Simulation summary

Formula  Symmetry  Theory  Result
Cu2 Mg1 O4 Ti1  #10  r²SCAN+U  electronic dielectric constant 5.86; wavenumber of the lowest optical phonon at the Γ point 53 cm⁻¹; highest phonon frequency at Γ with the non-analytical term correction 771 cm⁻¹; lowest IR-active phonon frequency 53 cm⁻¹; Δn(0) 3.04
O11 Ti6  #1  HSE06, on the structure from r²SCAN+U  electronic dielectric constant 6.63
Br3 Ca1 Cl2 Na1  #62  DFT (r2SCAN)  electronic dielectric constant 3.97; wavenumber of the lowest optical phonon at the Γ point 18 cm⁻¹; highest phonon frequency at Γ with the non-analytical term correction 272 cm⁻¹
chalcopyrite LiInTe2  -  DFT (r2SCAN)  electronic dielectric constant 6.45